| Compound | Symmetry | System | Functional | Atomic volume [A^3/atom] |
|---|---|---|---|---|
| tetragonal Ti-Pd-Zn compound Ti2PdZn | P4/mmm, no. 123 | (001)-plane biaxial strain: -1% | DFT (PBE) | 15.7 |